First-principles data

Calculations on PdO<sub>2</sub> (Pa-3, #205) with LDA yield a volume of 10.5 Å^3/atom.